* cubic SrTiO3 (Pm-3m) containing 6.2×10²⁰ cm⁻³ substitutional Hf on Ti sites (3.7% site fraction), periodic array of neutral dopants, at the undoped r2SCAN lattice, site symmetry m-3m: r²SCAN (remark: not checked against measurements; forms that distort the whole host were lower) average distance from Hf to its nearest neighbors 2.021 angstrom, displacement of the Hf atom from its ideal lattice site 0.00 angstrom, mean bond distance between the atom to be replaced and its first neighbours in the perfect host crystal 1.953 angstrom